Simulation summary

Crystal	Symmetry	System	Functional	Result
In₂Se₅	Cc	uniaxial strain ∥ [100]: -3%	HLE16	electron effective mass 0.70 mₑ
HfMgO₆Y₂	R-3	-	DFT-PBEsol	K0 114 GPa
As₃SbTe₆	P2₁/m	-	TM	electron effective mass 0.23 mₑ
cobalt monogermanide	P6₃/mmc	-	TASK	N(E) within ~0.2 eV of EF 0.519 states/eV per atom